compound & system & functional & remark & segregation energy from a substitutional site in bulk Mo (negative if bound) (most stable site) [eV] \\
\hline
Mn segregated at the Σ9 (114)[1-10] symmetric tilt grain boundary in bcc Mo & areal solute density 1/0.84 nm⁻² & DFT-PBEsol & the same calculation in r2SCAN missed its lab check & -1.14 \\